## MgCuAl4O8 in F-43m, neutral O vacancy (next to 3 Al and 1 Mg), 28-atom cell
DFT (PBEsol) results
remark: doubtful
near-EF spin polarization: -23.54 %
total spin moment ms of the cell: 0.504 μ_B

## CeAgSb2(100) surface in P4/nmm, no. 129, t_film = 4.4 Å
DFT (r2SCAN) results
remark: doubtful
near-EF spin polarization: 7.43 %

## CaCo2As2 in I4/mmm, no. 139, Ge_{As}, dopant: Ge, 25%
r2SCAN+rVV10 results
remark: doubtful: the average over energy may be far from the value at the Fermi level itself, and can even change the other way
near-EF spin polarization: 6.72 %

## TiCrTe4 in C2/m, sheet, 2 layers
rev-vdW-DF2 results
remark: doubtful
near-EF spin polarization: 29.07 %

## Heusler MnCo2Ge
PW91 results
remark: doubtful: the average over energy may be far from the value at the Fermi level itself, and can even change the other way
near-EF spin polarization: 70.16 %

## RuCo2, (100)-cut slab, approximately 9 Å in thickness, {10-12}-oriented in the parent hexagonal frame, rhodium in place of the outermost cobalt
DFT (PBEsol) results
near-EF spin polarization: -12.11 %
largest local spin magnetic moment μ_spin: 1.463 μ_B

## Ni3Fe, (111)-cut slab, ≈10 Å thick, Ni → Pt substitution at the outermost Ni sites
DFT (PBEsol) results
remark: doubtful
near-EF spin polarization: -52.26 %

## pyrite-type IrO2, Cr_{Ir}, 1 out of 8
DFT (r2SCAN) results
near-EF spin polarization: 1.36 %

## inverse Heusler Mn2RuSi
vdW-DF results
remark: doubtful: the average over energy may be far from the value at the Fermi level itself, and can even change the other way
near-EF spin polarization: 76.11 %

## B2 CoFe(110) surface in Pm-3m, no. 221, t_film = 5.9 Å
DFT (PBE) results
remark: doubtful
near-EF spin polarization: -53.42 %

## Fe3Si in Fm-3m, (110) surface, 4.0 Å film
DFT (PBE) results
remark: doubtful
near-EF spin polarization: -58.10 %

## half-Heusler NiMnSb(110) surface in F-43m, no. 216, t_film = 4.2 Å
DFT (PBEsol) results
remark: doubtful: the average over energy may be far from the value at the Fermi level itself, and can even change the other way
near-EF spin polarization: 58.47 %

## Fe2CoPd(110) surface in P4/mmm, no. 123, t_film = 5.8 Å
DFT (PBE) results
remark: doubtful
near-EF spin polarization: -60.43 %

## tetrataenite (NiFe), (110) surface, t_film = 8.7 Å
DFT (PBE) results
remark: doubtful
near-EF spin polarization: -58.41 %

## TaMoTe4 in P-6m2, no. 187, Fe_{Mo}, 1 out of 4
rev-vdW-DF2 results
near-EF spin polarization: 9.45 %
total spin moment ms of the cell: 1.357 μ_B
largest local spin magnetic moment μ_spin: 1.612 μ_B

## Ti2MnOs in Fm-3m, no. 225
DFT (LDA) results
remark: doubtful
near-EF spin polarization: -21.34 %
largest local spin magnetic moment μ_spin: 0.493 μ_B